First-principles data

the reactant complex of the gas-phase ligand exchange SiH3N(CH3)2 + AlI3 → SiH3I + Al(N(CH3)2)I2, singlet by ωB97X-D3(BJ) -> aluminum–nitrogen distance for the bond that the reaction forms 1.99 Å, MBO of the Al–N bond that forms in the reaction 0.63